Computed values

Ge diffusion along the [1-100] symmetric tilt boundary with a (11-22) boundary plane in hcp Ru by r2SCAN (remark: this method missed its lab check) → segregation energy referenced to the solute's lowest-energy site in bulk Ru (negative values favor segregation) -0.36 eV